First-principles data

* gaseous MoOCl4, name: tetrachlorooxomolybdenum: ωB97X-D3(BJ) Mo Hirshfeld charge 0.82 e, O Hirshfeld charge -0.21 e, Hirshfeld charge on each Cl atom -0.15 e
* cubic carborundum (F-43m), under uniaxial tension along [111], all other stress components relaxed: RPBE (remark: the same calculation in r2SCAN missed its lab check) theoretical tensile strength, taken at the first true-stress peak 43.0 GPa